Calculated properties

| formula | space group | functional | min. optical phonon freq. at Γ (imag. as negative) [cm⁻¹] |
|---|---|---|---|
| Mg3Ru2PtSn3 | P-62m | GGA-PBEsol | 93.12 |
| intermetallic Pt2Au3Ag2 | C2/m | EAM (force field) | 49.43 |
| ordered In0.6Ga0.4Te | C2/m | GGA-PBEsol | 35.83 |
| LaBiO2Se | P2_1/m | GGA-PBEsol | 65.54 |
| intermetallic Ti5MoMn6 | Immm | GGA-PBEsol | 156.2 |
| intermetallic Au6AgIn2 | P4_2/mnm | GGA-PBEsol | 37.38 |
| Mo2SSe2Te | Cm | rVV10 | 96.68 |
| Ba2SrIn2As4 | C2/m | r²SCAN | 51.78 |
| TaRhAl2 | P4/mmm | GGA-PBEsol | 121.4 |
| TiV2 | P63/mmc | GGA-PBEsol | 39.59 |
| intermetallic Mn3Ga2Al | Cmmm | GGA-PBEsol | 161.8 |
| intermetallic TiV4Cr | C2/m | GGA-PBEsol | 68.41 |